alpha-quartz O₂Si (P3₂21), substitutional S on the O site paired with substitutional B on the Si site, charge 0, spin 1/2, about C1 symmetry, nucleus: O with 2 Si at 1.61 Å, 3.19 Å from the atom with the most spin by HSE06 => isotropic ¹⁷O hyperfine coupling a -6.23 MHz, axial ¹⁷O hyperfine coupling b (A∥ = a + 2b) -1.89 MHz, quadrupole coupling eQVzz/h of ¹⁷O -5.53 MHz, field-gradient asymmetry η 0.17, net spin on the atom (in its Voronoi cell) 0.015 electrons, net s spin on the atom (in its PAW sphere) 0.001 electrons